DFT results

Task: estimate the RPA+rSE@PBEsol//r2SCAN+rVV10 result for AlCl3 adsorbed on an α-cristobalite SiO2(101) slab carrying 4.9 Si-H per nm² (molecular adsorbate, areal density 0.61 nm⁻²) (remark: not checked against measurements; counts from the monomer, though the vapour can be largely dimers).
Answer: adsorbate binding energy Eb (more negative = stronger binding) -0.93 eV